When BaCo2S3 (Cmcm) is calculated with r2SCAN shifted to the HSE06 gap, the calculated onset energy in excess of the band gap Eg is 0.55 eV, the direct-transition absorption onset at α = 10 × 10⁴ cm⁻¹ is 2.54 eV, the linear absorption coefficient (direct transitions, 589 nm) is 0.00 per μm and the maximum theoretical PV efficiency for a 0.5-micrometer-thick absorber (direct absorption only) is 10.0 %. When Y6Zn5Sn (Immm) is calculated with r2SCAN, the formation energy from the elements is -0.46 eV/atom.